Calculated properties

Task: estimate the r2SCAN+rVV10 result for one H2 molecule on a freestanding h-BN monolayer with one hydrogen-passivated nanopore (a six-atom hexagon removed, 6 rim atoms, one H per rim atom) (in the physisorbed state).
Answer: smallest separation between hydrogen in the molecule and boron in the sheet 3.34 Å, H-H bond length in the molecule 0.744 Å, largest shift in position of a sheet atom 0.31 Å and total magnetization 0.00 μ_B